anatase-type SnO2 [I41/amd], (100) surface, 8.0 Å film by r2SCAN (remark: doubtful: it includes the strain energy of another functional's geometry) → surface energy 1.2 J/m2
B19 IrMo(100), 6.7 Å thick film by PBE → surface energy 2.6 J/m2
NbP (niobium phosphide) [I41md, tetragonal], (110) face, 7.0 Å thick film by PBE (remark: doubtful: it includes the strain energy of another functional's geometry) → surface energy 2.2 J/m2
ZrO2 (zirconia) [P42/nmc, tetragonal], (100) face, 7.2 Å thick film by PBE (remark: doubtful: it includes the strain energy of another functional's geometry) → surface energy 0.9 J/m2 [lab value: ZrO2 (tetragonal, P42/nmc): mean surface energy 0.9 J/m² (nanostructure, surface enthalpy, nanocrystalline samples, area from XRD crystallite size, oxide melt solution calorimetry)]
Hg5STe4(100) [Imm2, orthorhombic], 4.5 Å thick film by PET-OMAD-S (machine-learned potential) → surface energy 0.1 J/m2
rock-salt NaBr [Fm-3m], (110) surface, 4.2 Å film by r2SCAN (remark: doubtful: it includes the strain energy of another functional's geometry) → surface energy 0.3 J/m2 [lab value: NaBr (Fm-3m): surface energy 0.178 J/m² ((001) face, extrapolated to 0 K, cleavage or contact angle)]
Nb2TiCN2(10-10) [P-3m1, trigonal], 10.7 Å thick film by PBE → surface energy 2.3 J/m2
Sr2N (strontium subnitride) [R-3m, rhombohedral], (11-20) face, 9.5 Å thick film by PET-OMAD-S (machine-learned potential) → surface energy 0.5 J/m2